First-principles data

| Formula | Symmetry | System | Theory | Remark | E_vac − E_CBM [eV] | measured |
|---|---|---|---|---|---|---|
| tetragonal tungsten trioxide(100) surface | #130 | t_film = 7.9 Å | DFT (PBE) | - | 6.73 | WO3 (P21/c): electron affinity = 6.4 eV |
| ordered In0.8Al0.2P0.6Sb0.4(010) surface | #160 | t_film = 6.4 Å | DFT (PBEsol) | - | 4.67 | - |
| ordered W0.5Mo0.5Te2 | #12 | nanosheet, 1 layer thick | DFT-LDA | - | 3.95 | - |
| In2SeS | - | Sb substituting for S in a sheet, 11.1% Sb | DFT (PBEsol) | doubtful | 5.73 | - |
| diamond cubic Si | Fd-3m | (001) surface, 6.8 Å film, hydrogen-capped | HSE06 hybrid DFT | - | 3.34 | - |
| cuprite (cuprous oxide) | - | (111) slab, t_film = 9.8 Å | LDA+U | - | 4.59 | Cu2O (cuprite, Pn-3m): electron affinity = 3.3 eV (approximate) |
| calcium chloride | #166 | nanosheet, 5-layer-thick film | HSE06@PBE | - | 1.84 | - |
| InGaAlSb3(010) surface | #8 | t_film = 6.6 Å | DFT (PBEsol) | - | 4.72 | - |
| MnZnOTe(11-20) surface | #156 | t_film = 7.8 Å | LDA+U | - | 4.01 | - |
| K2Sb2HfS6 | P-3 | (10-10) surface, 11.7 Å film | DFT (PBEsol) | - | 2.62 | - |
| CdI2-type germanium diiodide | - | nanosheet, 4-layer-thick film | DFT-LDA | - | 4.20 | - |
| wurtzite GaP | P63mc | (11-20) surface, 5.7 Å film | RPBE+D3 | - | 4.35 | GaP (F-43m): electron affinity = 4 eV (300 K) |
| ordered W0.5Mo0.5Se2 | #51 | nanosheet, 2-layer-thick film | DFT-LDA | - | 4.25 | - |
| ordered Zn0.5Cd0.5Te(110) surface | #122 | t_film = 6.7 Å | DFT (PBEsol) | - | 3.68 | - |
| MnBi2Se2Te2 | #166 | nanosheet, 1 layer thick | DFT-LDA | - | 4.15 | - |
| ZnGeN2 | R3m | (11-20) surface, 8.0 Å film | PBE+D3 | - | 4.87 | - |